crystal, symmetry, theory, magnetization M [μB per atom]
Hf6MnOs5, Immm, DFT (r2SCAN), 0.00